{"formula": "amorphous InGaZnO4 with a low mass density of 5.24 g cm⁻³", "case": "Ga atom (with a share of the trapped electrons; neighbours O at 1.86, 1.89 and 1.91 Å; nearest metal Ga at 2.57 Å; 1.57 Å from the defect) at an O vacancy (charge 0; the missing O was bonded to 2 Ga and 1 Zn; nearest metals Ga at 1.4 Å, Ga at 1.6 Å, Zn at 2.2 Å, Ga at 3.3 Å and In at 3.3 Å)", "xc": "r2SCAN", "remark": "a learned potential made the glass", "gain of s electrons in the atom's sphere (relative to the same atom without the defect)": 0.07}